Simulation summary

Cs2MnI4 in I-42m; r²SCAN+rVV10 (remark: the magnetic order is undecided); largest atomic moment 4.45 μB; magnetisation 0.18 T; lead of parallel spins over the best other order 0.0 meV per magnetic atom